Relaxed structures from a DFT study of these cases:
- a 2-atom Pd cluster on bare TaC(100)
- a single Pd adatom on bare TaC(100)
- a 3-atom Pd cluster on bare TaC(100)
- a 4-atom Pd cluster on bare TaC(100)
- a 5-atom Pd cluster on bare TaC(100)
- a 6-atom Pd cluster on bare TaC(100)

They can include metastable forms and reference structures, such as a clean host or a free molecule. Learned potentials proposed many of the starting structures, and made any amorphous part.

A slab (C52Pd6Ta52), relaxed in r2SCAN+rVV10 with the first 52 atoms held:
110
Lattice="11.3545 0 0 0 11.3545 0 0 0 25.2" pbc="T T F"
C 0 0 2
Ta 2.184 0.437 2
C 4.367 0.873 2
Ta 6.551 1.31 2
C 8.734 1.747 2
Ta 10.918 2.184 2
C 1.747 2.62 2
Ta 3.93 3.057 2
C 6.114 3.494 2
Ta 8.298 3.93 2
C 10.481 4.367 2
Ta 1.31 4.804 2
C 3.494 5.24 2
Ta 5.677 5.677 2
C 7.861 6.114 2
Ta 10.044 6.551 2
C 0.873 6.987 2
Ta 3.057 7.424 2
C 5.24 7.861 2
Ta 7.424 8.298 2
C 9.608 8.734 2
Ta 0.437 9.171 2
C 2.62 9.608 2
Ta 4.804 10.044 2
C 6.987 10.481 2
Ta 9.171 10.918 2
Ta 0 0 4.227
C 2.184 0.437 4.227
Ta 4.367 0.873 4.227
C 6.551 1.31 4.227
Ta 8.734 1.747 4.227
C 10.918 2.184 4.227
Ta 1.747 2.62 4.227
C 3.93 3.057 4.227
Ta 6.114 3.494 4.227
C 8.298 3.93 4.227
Ta 10.481 4.367 4.227
C 1.31 4.804 4.227
Ta 3.494 5.24 4.227
C 5.677 5.677 4.227
Ta 7.861 6.114 4.227
C 10.044 6.551 4.227
Ta 0.873 6.987 4.227
C 3.057 7.424 4.227
Ta 5.24 7.861 4.227
C 7.424 8.298 4.227
Ta 9.608 8.734 4.227
C 0.437 9.171 4.227
Ta 2.62 9.608 4.227
C 4.804 10.044 4.227
Ta 6.987 10.481 4.227
C 9.171 10.918 4.227
Ta 2.175 0.426 6.42
Ta 6.546 1.312 6.392
Ta 10.93 2.181 6.401
Ta 3.922 3.051 6.403
Ta 8.296 3.938 6.398
Ta 1.309 4.812 6.426
Ta 5.674 5.68 6.394
Ta 10.057 6.554 6.423
Ta 3.044 7.426 6.412
Ta 7.431 8.292 6.392
Ta 0.445 9.17 6.431
Ta 4.795 10.044 6.4
Ta 9.175 10.918 6.385
C 4.365 0.873 6.474
C 8.733 1.75 6.474
C 1.747 2.62 6.496
C 6.113 3.494 6.474
C 10.478 4.363 6.491
C 3.497 5.237 6.494
C 7.863 6.115 6.484
C 0.873 6.988 6.493
C 5.242 7.861 6.487
C 9.607 8.738 6.491
C 2.627 9.608 6.508
C 6.985 10.481 6.471
C 11.349 11.353 6.508
Ta 8.719 1.742 8.542
Ta 6.128 3.49 8.545
Ta 6.979 10.487 8.536
Ta 11.292 0.017 8.618
C 2.218 0.465 8.631
Ta 4.407 0.897 8.552
Ta 1.755 2.621 8.6
Ta 10.435 4.308 8.585
C 1.312 4.775 8.603
Ta 3.557 5.207 8.589
Ta 7.839 6.11 8.566
C 10.008 6.544 8.601
C 3.092 7.427 8.591
Ta 5.273 7.867 8.568
Ta 9.546 8.766 8.588
C 0.419 9.186 8.597
Ta 2.689 9.622 8.636
C 6.559 1.312 8.733
C 10.911 2.185 8.738
C 3.939 3.054 8.734
C 8.29 3.929 8.733
C 5.679 5.673 8.735
Ta 0.868 6.985 8.656
C 7.418 8.301 8.738
C 4.819 10.044 8.726
C 9.165 10.925 8.725
Pd 1.901 0.058 10.582
Pd 1.266 5.069 10.593
Pd 10.333 6.667 10.588
Pd 2.796 7.416 10.584
Pd 0.499 9.013 10.607
Pd 0.895 7.038 12.393

A slab (C52Pd6Ta52), relaxed in RPBE with the first 52 atoms held:
110
Lattice="11.3545 0 0 0 11.3545 0 0 0 25.2" pbc="T T F"
C 0 0 2
Ta 2.184 0.437 2
C 4.367 0.873 2
Ta 6.551 1.31 2
C 8.734 1.747 2
Ta 10.918 2.184 2
C 1.747 2.62 2
Ta 3.93 3.057 2
C 6.114 3.494 2
Ta 8.298 3.93 2
C 10.481 4.367 2
Ta 1.31 4.804 2
C 3.494 5.24 2
Ta 5.677 5.677 2
C 7.861 6.114 2
Ta 10.044 6.551 2
C 0.873 6.987 2
Ta 3.057 7.424 2
C 5.24 7.861 2
Ta 7.424 8.298 2
C 9.608 8.734 2
Ta 0.437 9.171 2
C 2.62 9.608 2
Ta 4.804 10.044 2
C 6.987 10.481 2
Ta 9.171 10.918 2
Ta 0 0 4.227
C 2.184 0.437 4.227
Ta 4.367 0.873 4.227
C 6.551 1.31 4.227
Ta 8.734 1.747 4.227
C 10.918 2.184 4.227
Ta 1.747 2.62 4.227
C 3.93 3.057 4.227
Ta 6.114 3.494 4.227
C 8.298 3.93 4.227
Ta 10.481 4.367 4.227
C 1.31 4.804 4.227
Ta 3.494 5.24 4.227
C 5.677 5.677 4.227
Ta 7.861 6.114 4.227
C 10.044 6.551 4.227
Ta 0.873 6.987 4.227
C 3.057 7.424 4.227
Ta 5.24 7.861 4.227
C 7.424 8.298 4.227
Ta 9.608 8.734 4.227
C 0.437 9.171 4.227
Ta 2.62 9.608 4.227
C 4.804 10.044 4.227
Ta 6.987 10.481 4.227
C 9.171 10.918 4.227
Ta 2.183 0.437 6.426
Ta 6.562 1.303 6.441
Ta 3.935 3.053 6.419
Ta 1.305 4.797 6.423
Ta 5.685 5.684 6.43
Ta 10.036 6.544 6.43
Ta 3.062 7.431 6.423
Ta 0.432 9.175 6.419
Ta 9.16 10.925 6.441
C 0 -0.001 6.525
C 4.367 0.874 6.525
C 8.734 1.746 6.537
Ta 10.902 2.18 6.453
C 1.743 2.618 6.503
C 6.112 3.494 6.522
Ta 8.299 3.914 6.452
C 10.482 4.367 6.515
C 3.492 5.242 6.497
C 7.861 6.114 6.514
C 0.875 6.986 6.497
C 5.24 7.861 6.515
Ta 7.422 8.313 6.452
C 9.609 8.734 6.522
C 2.624 9.61 6.503
Ta 4.819 10.048 6.453
C 6.987 10.482 6.537
Ta 4.321 0.903 8.647
Ta 1.763 2.625 8.608
Ta 6.061 3.527 8.645
Ta 10.524 4.422 8.635
Ta 3.48 5.237 8.593
Ta 7.861 6.114 8.641
Ta 0.887 6.991 8.593
Ta 5.198 7.806 8.635
Ta 9.66 8.701 8.645
Ta 2.604 9.603 8.608
Ta 0.046 11.325 8.647
C 6.537 1.322 8.68
Ta 8.738 1.754 8.729
C 10.952 2.194 8.705
C 8.303 3.955 8.692
C 7.419 8.273 8.692
C 4.769 10.034 8.705
Ta 6.983 10.475 8.729
C 9.184 10.906 8.68
C 2.184 0.437 8.808
C 3.928 3.068 8.805
C 1.321 4.809 8.792
C 5.67 5.681 8.808
C 10.052 6.548 8.808
C 3.046 7.419 8.793
C 0.439 9.16 8.805
Pd 6.671 1.251 10.727
Pd 10.612 2.035 10.722
Pd 8.25 3.658 10.709
Pd 7.469 8.572 10.709
Pd 5.106 10.194 10.722
Pd 9.052 10.975 10.727

A slab (C52Pd6Ta52), relaxed in PBEsol with the first 52 atoms held:
110
Lattice="11.3545 0 0 0 11.3545 0 0 0 25.2" pbc="T T F"
C 0 0 2
Ta 2.184 0.437 2
C 4.367 0.873 2
Ta 6.551 1.31 2
C 8.734 1.747 2
Ta 10.918 2.184 2
C 1.747 2.62 2
Ta 3.93 3.057 2
C 6.114 3.494 2
Ta 8.298 3.93 2
C 10.481 4.367 2
Ta 1.31 4.804 2
C 3.494 5.24 2
Ta 5.677 5.677 2
C 7.861 6.114 2
Ta 10.044 6.551 2
C 0.873 6.987 2
Ta 3.057 7.424 2
C 5.24 7.861 2
Ta 7.424 8.298 2
C 9.608 8.734 2
Ta 0.437 9.171 2
C 2.62 9.608 2
Ta 4.804 10.044 2
C 6.987 10.481 2
Ta 9.171 10.918 2
Ta 0 0 4.227
C 2.184 0.437 4.227
Ta 4.367 0.873 4.227
C 6.551 1.31 4.227
Ta 8.734 1.747 4.227
C 10.918 2.184 4.227
Ta 1.747 2.62 4.227
C 3.93 3.057 4.227
Ta 6.114 3.494 4.227
C 8.298 3.93 4.227
Ta 10.481 4.367 4.227
C 1.31 4.804 4.227
Ta 3.494 5.24 4.227
C 5.677 5.677 4.227
Ta 7.861 6.114 4.227
C 10.044 6.551 4.227
Ta 0.873 6.987 4.227
C 3.057 7.424 4.227
Ta 5.24 7.861 4.227
C 7.424 8.298 4.227
Ta 9.608 8.734 4.227
C 0.437 9.171 4.227
Ta 2.62 9.608 4.227
C 4.804 10.044 4.227
Ta 6.987 10.481 4.227
C 9.171 10.918 4.227
Ta 2.184 0.437 6.386
Ta 6.56 1.304 6.397
Ta 10.902 2.179 6.413
Ta 3.934 3.053 6.379
Ta 8.3 3.915 6.413
Ta 1.305 4.796 6.382
Ta 5.686 5.686 6.389
Ta 10.036 6.542 6.389
Ta 3.062 7.432 6.382
Ta 7.422 8.313 6.413
Ta 0.433 9.175 6.379
Ta 4.819 10.049 6.413
Ta 9.161 10.924 6.397
C 4.366 0.876 6.479
C 8.735 1.747 6.474
C 1.743 2.618 6.461
C 6.111 3.497 6.476
C 10.483 4.367 6.472
C 3.492 5.242 6.457
C 7.861 6.114 6.471
C 0.874 6.986 6.457
C 5.239 7.861 6.472
C 9.61 8.731 6.476
C 2.624 9.61 6.461
C 6.987 10.481 6.474
C 0.001 11.352 6.479
Ta 1.764 2.625 8.533
Ta 3.48 5.237 8.518
Ta 0.887 6.991 8.518
Ta 2.603 9.603 8.533
Ta 4.319 0.905 8.568
C 6.533 1.325 8.584
Ta 8.733 1.747 8.616
C 10.959 2.196 8.616
Ta 6.059 3.529 8.566
C 8.303 3.962 8.606
Ta 10.523 4.422 8.559
Ta 7.861 6.114 8.564
Ta 5.198 7.806 8.559
C 7.418 8.266 8.605
Ta 9.662 8.699 8.566
C 4.763 10.032 8.616
Ta 6.988 10.481 8.616
C 9.188 10.903 8.584
Ta 0.048 11.323 8.568
C 2.183 0.437 8.717
C 3.929 3.068 8.713
C 1.321 4.808 8.701
C 5.67 5.681 8.717
C 10.052 6.546 8.717
C 3.046 7.42 8.701
C 0.438 9.16 8.713
Pd 6.71 1.224 10.57
Pd 10.543 1.99 10.56
Pd 8.244 3.564 10.553
Pd 7.477 8.664 10.552
Pd 5.177 10.237 10.56
Pd 9.016 11.001 10.57

A slab (C52Pd6Ta52), relaxed in RPBE with the first 52 atoms held:
110
Lattice="11.3545 0 0 0 11.3545 0 0 0 25.2" pbc="T T F"
C 0 0 2
Ta 2.184 0.437 2
C 4.367 0.873 2
Ta 6.551 1.31 2
C 8.734 1.747 2
Ta 10.918 2.184 2
C 1.747 2.62 2
Ta 3.93 3.057 2
C 6.114 3.494 2
Ta 8.298 3.93 2
C 10.481 4.367 2
Ta 1.31 4.804 2
C 3.494 5.24 2
Ta 5.677 5.677 2
C 7.861 6.114 2
Ta 10.044 6.551 2
C 0.873 6.987 2
Ta 3.057 7.424 2
C 5.24 7.861 2
Ta 7.424 8.298 2
C 9.608 8.734 2
Ta 0.437 9.171 2
C 2.62 9.608 2
Ta 4.804 10.044 2
C 6.987 10.481 2
Ta 9.171 10.918 2
Ta 0 0 4.227
C 2.184 0.437 4.227
Ta 4.367 0.873 4.227
C 6.551 1.31 4.227
Ta 8.734 1.747 4.227
C 10.918 2.184 4.227
Ta 1.747 2.62 4.227
C 3.93 3.057 4.227
Ta 6.114 3.494 4.227
C 8.298 3.93 4.227
Ta 10.481 4.367 4.227
C 1.31 4.804 4.227
Ta 3.494 5.24 4.227
C 5.677 5.677 4.227
Ta 7.861 6.114 4.227
C 10.044 6.551 4.227
Ta 0.873 6.987 4.227
C 3.057 7.424 4.227
Ta 5.24 7.861 4.227
C 7.424 8.298 4.227
Ta 9.608 8.734 4.227
C 0.437 9.171 4.227
Ta 2.62 9.608 4.227
C 4.804 10.044 4.227
Ta 6.987 10.481 4.227
C 9.171 10.918 4.227
Ta 2.177 0.428 6.446
Ta 6.548 1.312 6.425
Ta 10.927 2.181 6.433
Ta 3.924 3.051 6.437
Ta 8.295 3.936 6.432
Ta 5.674 5.679 6.426
Ta 3.045 7.427 6.446
Ta 7.43 8.293 6.424
Ta 4.795 10.044 6.435
Ta 9.175 10.92 6.419
C 4.365 0.873 6.5
C 8.732 1.749 6.498
C 1.747 2.619 6.524
C 6.113 3.494 6.498
C 10.479 4.364 6.517
Ta 1.31 4.811 6.457
C 3.496 5.238 6.52
C 7.863 6.115 6.51
Ta 10.056 6.554 6.454
C 0.873 6.987 6.529
C 5.241 7.861 6.514
C 9.607 8.737 6.518
Ta 0.444 9.17 6.464
C 2.625 9.609 6.538
C 6.986 10.481 6.495
C 11.351 11.353 6.536
Ta 4.406 0.894 8.608
Ta 8.719 1.743 8.596
Ta 6.127 3.489 8.599
Ta 10.436 4.311 8.639
Ta 3.554 5.206 8.643
Ta 7.838 6.11 8.622
Ta 5.273 7.867 8.624
Ta 9.549 8.765 8.642
Ta 6.98 10.488 8.59
Ta 11.297 0.018 8.675
C 2.212 0.458 8.698
Ta 1.754 2.619 8.658
C 1.31 4.78 8.673
C 10.013 6.546 8.672
Ta 0.868 6.983 8.73
C 3.086 7.425 8.664
C 0.423 9.184 8.67
Ta 2.683 9.626 8.697
C 6.558 1.312 8.805
C 10.91 2.185 8.804
C 3.939 3.052 8.801
C 8.288 3.928 8.802
C 5.68 5.672 8.803
C 7.418 8.302 8.806
C 4.82 10.044 8.795
C 9.164 10.926 8.797
Pd 1.94 0.141 10.701
Pd 1.283 5.021 10.704
Pd 10.29 6.643 10.702
Pd 2.837 7.424 10.697
Pd 0.485 9.039 10.72
Pd 0.892 7.021 12.56

A slab (C52Pd6Ta52), relaxed in PBEsol with the first 52 atoms held:
110
Lattice="11.3545 0 0 0 11.3545 0 0 0 25.2" pbc="T T F"
C 0 0 2
Ta 2.184 0.437 2
C 4.367 0.873 2
Ta 6.551 1.31 2
C 8.734 1.747 2
Ta 10.918 2.184 2
C 1.747 2.62 2
Ta 3.93 3.057 2
C 6.114 3.494 2
Ta 8.298 3.93 2
C 10.481 4.367 2
Ta 1.31 4.804 2
C 3.494 5.24 2
Ta 5.677 5.677 2
C 7.861 6.114 2
Ta 10.044 6.551 2
C 0.873 6.987 2
Ta 3.057 7.424 2
C 5.24 7.861 2
Ta 7.424 8.298 2
C 9.608 8.734 2
Ta 0.437 9.171 2
C 2.62 9.608 2
Ta 4.804 10.044 2
C 6.987 10.481 2
Ta 9.171 10.918 2
Ta 0 0 4.227
C 2.184 0.437 4.227
Ta 4.367 0.873 4.227
C 6.551 1.31 4.227
Ta 8.734 1.747 4.227
C 10.918 2.184 4.227
Ta 1.747 2.62 4.227
C 3.93 3.057 4.227
Ta 6.114 3.494 4.227
C 8.298 3.93 4.227
Ta 10.481 4.367 4.227
C 1.31 4.804 4.227
Ta 3.494 5.24 4.227
C 5.677 5.677 4.227
Ta 7.861 6.114 4.227
C 10.044 6.551 4.227
Ta 0.873 6.987 4.227
C 3.057 7.424 4.227
Ta 5.24 7.861 4.227
C 7.424 8.298 4.227
Ta 9.608 8.734 4.227
C 0.437 9.171 4.227
Ta 2.62 9.608 4.227
C 4.804 10.044 4.227
Ta 6.987 10.481 4.227
C 9.171 10.918 4.227
Ta 2.175 0.427 6.412
Ta 6.547 1.312 6.383
Ta 10.929 2.181 6.393
Ta 3.923 3.05 6.395
Ta 8.295 3.938 6.389
Ta 1.309 4.81 6.417
Ta 5.675 5.68 6.385
Ta 10.055 6.554 6.413
Ta 3.046 7.425 6.404
Ta 7.431 8.293 6.384
Ta 0.445 9.172 6.421
Ta 4.795 10.044 6.391
Ta 9.174 10.919 6.377
C 11.349 -0.001 6.487
C 4.366 0.873 6.459
C 8.733 1.75 6.457
C 1.747 2.619 6.479
C 6.112 3.494 6.457
C 10.478 4.363 6.474
C 3.497 5.236 6.476
C 7.862 6.115 6.467
C 0.873 6.988 6.469
C 5.243 7.861 6.469
C 9.606 8.738 6.473
C 2.627 9.608 6.486
C 6.985 10.481 6.455
Ta 4.407 0.896 8.532
Ta 8.718 1.743 8.519
Ta 6.128 3.49 8.522
Ta 7.838 6.11 8.544
Ta 5.274 7.867 8.546
Ta 6.98 10.488 8.514
Ta 11.289 0.018 8.592
C 2.218 0.464 8.614
Ta 1.754 2.62 8.579
Ta 10.435 4.309 8.563
C 1.311 4.774 8.586
Ta 3.557 5.206 8.566
C 10.008 6.546 8.585
Ta 0.869 6.986 8.617
C 3.093 7.425 8.573
Ta 9.546 8.766 8.564
C 0.419 9.187 8.578
Ta 2.691 9.621 8.607
C 6.559 1.312 8.707
C 10.91 2.185 8.715
C 3.939 3.053 8.709
C 8.289 3.929 8.708
C 5.68 5.672 8.711
C 7.418 8.301 8.713
C 4.821 10.044 8.702
C 9.164 10.926 8.703
Pd 1.899 0.056 10.537
Pd 10.343 6.675 10.546
Pd 2.792 7.419 10.541
Pd 1.268 5.082 10.551
Pd 0.511 9.016 10.565
Pd 0.899 7.045 12.337
